Crystal	Symmetry	Case	Functional	Result
K4BaCu6O12	No. 65	-	r2SCAN+U	net magnetic moment μ 0.00 μB/atom
Li4In6Se11(001)	No. 5	-	r2SCAN+rVV10	γ_surf 0.60 J/m²
BaHf6Ta2Sb4S24	No. 162	-	r2SCAN	mean atomic volume 29.2 Å³ per atom
Pd5Pb3(30-1)	No. 13	-	r2SCAN	γ_surf 0.82 J/m²
Mn8Co6Si4Bi5	No. 65	-	r2SCAN	rigidity modulus 35 GPa; tensile modulus 90 GPa
Li2PbTeO6	No. 148	-	r2SCAN+rVV10	calculated bandgap 2.36 eV
YGe3(010)	No. 63	-	r2SCAN	γ_surf 1.00 J/m²
PbMg8Hf7F48	No. 225	-	r2SCAN	formation energy -3.87 eV atom⁻¹
ReCo8(301)	No. 139	slab: large	r2SCAN	r²SCAN adsorption energy of H2O -0.68 eV; r²SCAN adsorption energy of NH3 -1.21 eV; H2O adsorption energy minus NH3 adsorption energy with the r2SCAN meta-GGA functional 0.53 eV
monoclinic niobyl phosphate	No. 14	-	r2SCAN	incompressibility 56 GPa
Pr2ThS5	No. 62	-	r2SCAN+rVV10	rigidity modulus 42 GPa; tensile modulus 106 GPa
PtAg7	Fm-3m	-	r2SCAN	mass density 11.67 g cm⁻³; energy relative to competing phases -5 meV/atom; cohesive energy (E_coh) 3.25 eV atom⁻¹; density of states at the Fermi level 0.21 per eV per atom